Simulation summary

| formula | symmetry | system | functional | remark | defect formation energy at the valence band maximum (q = +1) [eV] | defect formation energy at the valence band maximum (q = -1) [eV] | formation energy with the Fermi level at midgap [eV] |
|---|---|---|---|---|---|---|---|
| MgAl2O4 spinel | Fd-3m | Gd on Mg's site, in the growth that favours it most, with chemical potentials relative to the elements of -1.64 eV for Gd and -0.8 eV for Mg | r2SCAN with HSE06 band edges | the guest's 4f shell is frozen; not checked against measurements | -2.80 | 12.00 | 0.79 |